Simulation summary

MgPt2Si (I4/mmm); PBEsol; density of states N(E) averaged over approximately E_F ± 0.2 eV: 0.692 states/eV per atom; mean Fermi speed: 4.228 10⁵ m/s; orientationally averaged unscreened plasma frequency: 6.204 eV; basal-plane Drude plasma energy ħω_p: 4.936 eV; ħω_p,c: 8.169 eV; (ρλ)_avg over directions: 8.697 10⁻¹⁶ Ω m²
VWSe2Te2 (P3m1), on the lattice of TaWSe2Te2; optB86b-vdW; density of states N(E) averaged over approximately E_F ± 0.2 eV: 0.235 states/eV per atom; spin polarization near E_F: -61.25 %; maximum local spin moment: 0.862 μB
TiMo2RuN4 (P-3m1); rev-vdW-DF2; density of states N(E) averaged over approximately E_F ± 0.2 eV: 0.660 states/eV per atom
tetrataenite (NiFe), -3% uniaxial strain along [100]; LDA; density of states N(E) averaged over approximately E_F ± 0.2 eV: 0.905 states/eV per atom; mean Fermi speed: 3.398 10⁵ m/s; spin polarization near E_F: 3.79 %; maximum local spin moment: 2.188 μB; applied uniaxial stress (σ > 0 for tension): -12.49 GPa [experimental value: unstrained Fe0.5Ni0.5 (alloy, Fm-3m): ordered moment 2.6 μB (for Fe, neutron diffraction and magnetometry)]
MnCoP4 (P2/m); r²SCAN+rVV10; density of states N(E) averaged over approximately E_F ± 0.2 eV: 0.145 states/eV per atom; spin polarization near E_F: -36.17 %; maximum local spin moment: 0.706 μB
SnSiC3 (R-3m), on the lattice of GeSiC3; r²SCAN+rVV10; density of states N(E) averaged over approximately E_F ± 0.2 eV: 0.109 states/eV per atom
Sr2CuO3 (Immm), +1% biaxial strain in the (010) plane; rMS-RPBEl; density of states N(E) averaged over approximately E_F ± 0.2 eV: 0.122 states/eV per atom; E_strained − E_unstrained: 1.401 meV/atom; avg. in-plane stress (+ = tension): 1.738 GPa
TaCo3 (I4/mmm); r²SCAN+rVV10; density of states N(E) averaged over approximately E_F ± 0.2 eV: 0.864 states/eV per atom; mean Fermi speed: 3.046 10⁵ m/s; spin polarization near E_F: -65.94 %; maximum local spin moment: 1.245 μB